bare Ti(0001) substrate, ordered monolayer of the thiol C6H6S (R-SH → RS* + ½ H2, R = phenyl), Γ = 3.85 molecules nm⁻², 2/cell by optB88-vdW on rev-vdW-DF2 geometries (remark: not checked against measurements; r2SCAN+rVV10's magnetism here may be an artefact; noisy by about 0.05 eV) → work function Φ of the uncoated substrate 4.58 eV
bare Pd(111) substrate, ordered monolayer of the thiol C10H5F17S (R-SH → RS* + ½ H2, R = 1H,1H,2H,2H-perfluorodecyl), Γ = 2.54 molecules nm⁻², 1/cell by optB88-vdW on rev-vdW-DF2 geometries (remark: not checked against measurements; r2SCAN+rVV10's magnetism here may be an artefact; noisy by about 0.05 eV) → work function Φ of the uncoated substrate 5.58 eV
bare Re(0001) substrate, ordered monolayer of the amine C4H11N (R-NH2 → RNH2*, R = butyl), Γ = 4.36 molecules nm⁻², 2/cell by optB88-vdW on rev-vdW-DF2 geometries (remark: not checked against measurements; noisy by about 0.05 eV) → work function Φ of the uncoated substrate 5.26 eV
bare Ir(111), ordered monolayer of the thiol C11H25NS (R-SH → RS* + ½ H2, R = 11-aminoundecyl), 4.49 molecules per nm², 2 per cell by optB88-vdW on rev-vdW-DF2 geometries (remark: not checked against measurements; noisy by about 0.05 eV) → work function Φ of the uncoated substrate 5.77 eV
bare Rh(111) substrate, ordered monolayer of C6H6O (R-OH → RO* + ½ H2, R = phenyl), Γ = 3.22 molecules nm⁻², 1/cell by optB88-vdW on rev-vdW-DF2 geometries (remark: not checked against measurements; noisy by about 0.05 eV) → work function Φ of the uncoated substrate 5.47 eV
bare Au(111) substrate, ordered monolayer of the sulfonic acid C8H18O3S (R-SO3H → RSO3* + ½ H2, R = octyl), Γ = 4.58 molecules nm⁻², 1/cell by optB88-vdW on rev-vdW-DF2 geometries (remark: not checked against measurements; noisy by about 0.05 eV; without the herringbone reconstruction) → work function Φ of the uncoated substrate 5.46 eV
bare WC(0001), ending in W, ordered monolayer of the thiol C6H6S (R-SH → RS* + ½ H2, R = phenyl), Γ = 3.42 molecules nm⁻², 1/cell by r²SCAN+rVV10 on rev-vdW-DF2 geometries (remark: not checked against measurements) → work function Φ of the uncoated substrate 5.14 eV
bare Cu(110) substrate, ordered monolayer of the carboxylic acid C5H10O2 (R-COOH → RCOO* + ½ H2, R = butyl), Γ = 3.72 molecules nm⁻², 1/cell by optB88-vdW on rev-vdW-DF2 geometries (remark: not checked against measurements; noisy by about 0.05 eV) → work function Φ of the uncoated substrate 4.75 eV
bare NiAl(110) surface, ordered monolayer of the thiol C6HF5S (R-SH → RS* + ½ H2, R = pentafluorophenyl), Γ = 4.33 molecules nm⁻², 2/cell by optB88-vdW on rev-vdW-DF2 geometries (remark: not checked against measurements; noisy by about 0.05 eV) → work function Φ of the uncoated substrate 4.88 eV
bare Al(111) substrate, ordered monolayer of the carboxylic acid C13H10O2 (R-COOH → RCOO* + ½ H2, R = biphenyl-4-yl), Γ = 4.15 molecules nm⁻², 2/cell by BEEF-vdW on rev-vdW-DF2 geometries (remark: not checked against measurements) → work function Φ of the uncoated substrate 4.28 eV
bare TiN(100) surface, ordered monolayer of the phosphonic acid C18H39O3P (R-PO(OH)2 → RPO3H* + ½ H2, R = octadecyl), Γ = 3.74 molecules nm⁻², 1/cell by optB88-vdW on rev-vdW-DF2 geometries (remark: not checked against measurements; noisy by about 0.05 eV) → work function Φ of the uncoated substrate 3.20 eV
bare CoSi2(111), ending in a Si-Co-Si trilayer, ordered monolayer of the amine C6H7N (R-NH2 → RNH2*, R = phenyl), 4.1 molecules per nm², 2 per cell by r²SCAN+rVV10 on rev-vdW-DF2 geometries (remark: not checked against measurements) → work function Φ of the uncoated substrate 5.34 eV
bare RuO2(110) surface, ordered monolayer of the alcohol C8H18O (R-OH → RO* + H*, R = octyl, H* on a surface anion), Γ = 3.4 molecules nm⁻², 2/cell by BEEF-vdW on rev-vdW-DF2 geometries (remark: not checked against measurements; r2SCAN+rVV10's magnetism here may be an artefact) → work function Φ of the uncoated substrate 5.79 eV
bare TiC(100) surface, ordered monolayer of the thiol C18H38S (R-SH → RS* + ½ H2, R = octadecyl), Γ = 4.29 molecules nm⁻², 2/cell by optB88-vdW on rev-vdW-DF2 geometries (remark: not checked against measurements; noisy by about 0.05 eV) → work function Φ of the uncoated substrate 4.69 eV
bare θ-TaN(0001), ending in Ta, ordered monolayer of the amine C10H6F17N (R-NH2 → RNH2*, R = 1H,1H,2H,2H-perfluorodecyl), 3.36 molecules per nm², 1 per cell by BEEF-vdW on rev-vdW-DF2 geometries (remark: not checked against measurements) → work function Φ of the uncoated substrate 5.26 eV
bare W(110) substrate, ordered monolayer of the carboxylic acid C7H5F9O2 (R-COOH → RCOO* + ½ H2, R = 1H,1H,2H,2H-perfluorohexyl), Γ = 2.36 molecules nm⁻², 1/cell by r²SCAN+rVV10 on rev-vdW-DF2 geometries (remark: not checked against measurements) → work function Φ of the uncoated substrate 5.01 eV
bare Ag(111) substrate, ordered monolayer of the phosphonic acid C11H26NO3P (R-PO(OH)2 → RPO3H* + ½ H2, R = 11-aminoundecyl), Γ = 4.63 molecules nm⁻², 1/cell by optB88-vdW on rev-vdW-DF2 geometries (remark: not checked against measurements; noisy by about 0.05 eV) → work function Φ of the uncoated substrate 4.80 eV
bare RuAl(110), ordered monolayer of the carboxylic acid C11H5F17O2 (R-COOH → RCOO* + ½ H2, R = 1H,1H,2H,2H-perfluorodecyl), 2.66 molecules per nm², 1 per cell by optB88-vdW on rev-vdW-DF2 geometries (remark: not checked against measurements; r2SCAN+rVV10's magnetism here may be an artefact; noisy by about 0.05 eV) → work function Φ of the uncoated substrate 4.91 eV
bare Mo(110) substrate, ordered monolayer of the carboxylic acid C12H25NO2 (R-COOH → RCOO* + ½ H2, R = 11-aminoundecyl), Γ = 4.77 molecules nm⁻², 1/cell by r²SCAN+rVV10 on rev-vdW-DF2 geometries (remark: not checked against measurements) → work function Φ of the uncoated substrate 4.76 eV